Computed values

MgZr2Pt2 in P4/mbm, no. 127, neutral magnesium vacancy defect, 30-atom cell, from the pure elements
functional: r2SCAN+SOC
remark: doubtful: it includes the strain energy of another functional's geometry
E_form: 2.2 eV

FeTi2Si2 in P4/mbm, no. 127
functional: rev-vdW-DF2
mean density of states in a window of roughly ±0.2 eV centred on EF: 0.667 states/eV per atom
spin polarization near the Fermi level: 6.29 %
maximum site-projected spin moment: 1.432 Bohr magnetons